First-principles data

We ran r2SCAN with HSE06 band edges on an O interstitial in Mg₅ZnO₆ (#12) (remark: further charges may be stable) and found that its (+/0) donor level above the valence band is 0.85 eV, its (+/0) donor level below the conduction band is 4.65 eV, its (0/2-) transition level above the valence band is 4.39 eV and its (0/2-) transition level below the conduction band is 1.11 eV.
We ran HSE06 on O vacancy in Pb4Zr3TiO12 (P1) (site 1a at 0.5 0.91 0.01) (remark: further charges may be stable) and found that its (2+/0) transition level above the valence band is 2.90 eV and its (2+/0) transition level below the conduction band is 1.07 eV.
When interstitial N in Zr3N4 (Pnma) is calculated with r2SCAN with HSE06 band edges (remark: further charges may be stable), the (-/3-) transition level above the valence band is 1.78 eV and the (-/3-) transition level below the conduction band is 0.20 eV.
When a Cr-for-Mg substitution in MgCd₂Se₂S (#36) is calculated with r2SCAN+rVV10 with HSE06 band edges, the (2+/+) double donor level above the valence band is 0.29 eV, the (2+/+) double donor level below the conduction band is 2.18 eV, the (+/0) donor level above the valence band is 1.20 eV, the (+/0) donor level below the conduction band is 1.26 eV, the (0/-) acceptor level above the valence band is 2.42 eV and the (0/-) acceptor level below the conduction band is 0.05 eV.
We ran r2SCAN with HSE06 band edges on an O-for-As substitution in B₂AsP (#115) and found that its (+/0) donor level above the valence band is 0.34 eV, its (+/0) donor level below the conduction band is 1.46 eV, its (0/-) acceptor level above the valence band is 1.36 eV and its (0/-) acceptor level below the conduction band is 0.44 eV.
When N on O's site in Ti3W(PO4)6 (R3) (site 9b at 0.18 0.72 0.83) is calculated with HSE06, the (+/0) donor level above the valence band is 1.73 eV, the (+/0) donor level below the conduction band is 2.20 eV, the (0/-) acceptor level above the valence band is 2.22 eV and the (0/-) acceptor level below the conduction band is 1.71 eV.
We ran r2SCAN with HSE06 band edges on an Ag antisite on the La site in La₃AgSiSe₇ (#173) and found that its (-/2-) double acceptor level above the valence band is 0.96 eV and its (-/2-) double acceptor level below the conduction band is 1.40 eV.
We ran r2SCAN with HSE06 band edges on a Se antisite on the F site in YSeF (#11) (2e site (0.55, 0.25, 0.04)) and found that its (+/-) transition level above the valence band is 1.26 eV and its (+/-) transition level below the conduction band is 1.79 eV.
We ran HSE06 on a Sr monovacancy in SrMgP₃O₂N₅ (#14) and found that its (-/2-) double acceptor level above the valence band is 1.06 eV and its (-/2-) double acceptor level below the conduction band is 4.55 eV.
When a Hf antisite on the Si site in HfSnSi₂O₇ (#5) is calculated with HSE06, the (0/2-) transition level above the valence band is 3.11 eV and the (0/2-) transition level below the conduction band is 1.05 eV.
When a N-for-O substitution in Ca₂BiGaO₆ (#14) (4e site (0.36, 0.21, 0.05)) is calculated with HSE06, the (3+/2+) triple donor level above the valence band is 1.64 eV, the (3+/2+) triple donor level below the conduction band is 1.10 eV, the (0/-) acceptor level above the valence band is 2.28 eV and the (0/-) acceptor level below the conduction band is 0.47 eV.
We ran r2SCAN with HSE06 band edges on interstitial Cu in chalcopyrite CuInSe2 (I-42d) and found that its (+/0) donor level above the valence band is 0.75 eV and its (+/0) donor level below the conduction band is 0.01 eV.
When the complex formed by a F-for-O substitution and a Hf monovacancy in polar orthorhombic HfO₂ (#29) is calculated with PBE0 (remark: the host may rearrange around F_O–v_Hf(0); F_O–v_Hf can rearrange into a lower defect), the (0/-) acceptor level above the valence band is 2.11 eV.
When S on F's site in BiB2O4F (P32) is calculated with HSE06, the (3+/2+) triple donor level above the valence band is 0.73 eV, the (3+/2+) triple donor level below the conduction band is 5.22 eV, the (2+/+) double donor level above the valence band is 1.31 eV, the (2+/+) double donor level below the conduction band is 4.64 eV, the (+/0) donor level above the valence band is 1.94 eV and the (+/0) donor level below the conduction band is 4.01 eV.
We ran HSE06 on F on Se's site in La3ZnGaSe7 (P63) (site 6c at 0.09 0.57 0.73) and found that its (+/-) transition level above the valence band is 1.64 eV and its (+/-) transition level below the conduction band is 0.81 eV.
When the complex formed by a Sn-for-Ga substitution and a Zn monovacancy in InGaZnO₄ (#10) (modeled as an ordered alloy) is calculated with HSE06 (remark: the host may rearrange around Sn_Ga–v_Zn(+2); a lower state of Sn_Ga–v_Zn(+2) may be missing), the (2+/-) transition level above the valence band is 0.96 eV and the (2+/-) transition level below the conduction band is 2.02 eV.
When a Te monovacancy in ordered Bi₂Te₁.₅S₁.₅ (#160) (crystallographic site 3a located at 0, 0, 0.19) is calculated with r2SCAN+rVV10 with HSE06 band edges (remark: further charges may be stable), the (2+/+) double donor level above the valence band is 0.72 eV, the (2+/+) double donor level below the conduction band is 0.01 eV, the (+/0) donor level above the valence band is 0.73 eV and the (+/0) donor level below the conduction band is 0.00 eV.
When a Ge antisite on the Ga site in Ba₂GaGeN (#11) is calculated with r2SCAN+rVV10 with HSE06 band edges, the (+/0) donor level above the valence band is 0.37 eV and the (+/0) donor level below the conduction band is 0.01 eV.
When Hf vacancy in Ca2HfZrO6 (P21/c) is calculated with HSE06, the (4+/3+) transition level above the valence band is 0.20 eV, the (4+/3+) transition level below the conduction band is 5.66 eV, the (0/4-) transition level above the valence band is 1.88 eV and the (0/4-) transition level below the conduction band is 3.97 eV.
We ran DD-RSH-CAM on a F-for-O substitution in YP₅O₁₄ (#15) (site (0.08, 0.07, 0.09), multiplicity 8, Wyckoff letter f) and found that its (+/-) transition level above the valence band is 6.56 eV and its (+/-) transition level below the conduction band is 3.79 eV.
When a N-for-Te substitution in tetradymite-type Bi₂TeSe₂ is calculated with HSE06, the (+/-) transition level above the valence band is 0.23 eV and the (+/-) transition level below the conduction band is 0.96 eV.
We ran r2SCAN with HSE06 band edges on interstitial O in SrY2O4 (Cmcm) and found that its (+/0) donor level above the valence band is 0.93 eV, its (+/0) donor level below the conduction band is 3.77 eV, its (0/2-) transition level above the valence band is 2.94 eV and its (0/2-) transition level below the conduction band is 1.76 eV.
When a Cu-for-Be substitution in BeCN₂ (#119) is calculated with HSE06, the (0/-) acceptor level above the valence band is 1.60 eV and the (0/-) acceptor level below the conduction band is 3.41 eV.
We ran r2SCAN+rVV10 with HSE06 band edges on a vanadium-for-Mg substitution in ordered Mg₀.₅Cd₀.₅Te (#122) and found that its (+/0) donor level above the valence band is 1.13 eV and its (+/0) donor level below the conduction band is 1.32 eV.